[r2SCAN meta-GGA] SrAg2O2 (I41/amd), no spin: mass density = 6.68 g/cm^3, cohesive energy per atom = 3.92 eV atom⁻¹
[r2SCAN meta-GGA] A15 W3Si, (221) facet: E_surf = 2.98 J/m2